Calculated properties

* NaMn(SCN)3·3H2O (space group P-3, no. 147): r2SCAN+rVV10 splitting between the top valence band and the next same-spin band 0.00 eV
* Pd7SnAs2 (space group I4/mmm, no. 139): r²SCAN atomic volume 16.4 A^3/atom
* Mg3IrBi (space group Pmma): r²SCAN dip position in the reflection spectrum 470 nm, dip reflectivity R_dip 46 %
* K3Zn(NO3)Cl4 (space group Pnma, no. 62): r²SCAN absolute value of eQV_zz/h at the nitrogen nucleus 0.059 MHz, highest N NQR frequency 0.047 MHz
* KGeSb (space group R3m): r2SCAN+rVV10 mn* parallel to the (001) plane 0.22 m_0, me* along c 0.62 m_0
* Ba3SnI2 (space group C2/m, no. 12), 119Sn Mössbauer resonance: r2SCAN+rVV10 isomer shift at Sn nuclei (CaSnO3 or SnO2 standard) 1.97 mm/s, Sn Mössbauer ΔEQ -0.22 mm/s, zz component of the Sn electric-field-gradient tensor in its principal axis system 2.67 ×10²¹ V/m², asymmetry parameter η of the Sn EFG tensor 0.09
* MoOs3 (space group P63/mmc, no. 194): r²SCAN NN Mo–Os separation 2.70 angstrom, minimum Os–Os interatomic distance 2.70 angstrom
* C10H12ClNO2 (space group P-1): r2SCAN+rVV10 average Bader volume of C 9.0 Å³, average Bader volume of H 6.1 Å³, average Bader volume of O 15.7 Å³, average Bader volume of N 13.5 Å³, average Bader volume of Cl 31.6 Å³
* lithium selenogallate (space group Pna21, no. 33): r²SCAN number of electrons in occupied 4s states per Ga atom 1.0, centroid of the occupied Ga 4s PDOS (E_VBM = 0) -6.71 eV, number of electrons in occupied 4p states per Ga atom 1.7, number of electrons in occupied 4p states per Se atom 4.7, centroid of the occupied Se 4p PDOS (E_VBM = 0) -1.76 eV
* CoNiP2 (space group Pmc21, no. 26): r²SCAN net magnetization 0.00 μB/atom
* Ra2PaP3 (space group C2/m, no. 12): r2SCAN+rVV10 formation energy -1.22 eV/atom
* La2MnRh3Ge4 (space group P-4m2, no. 115): r²SCAN formation energy -0.84 eV/atom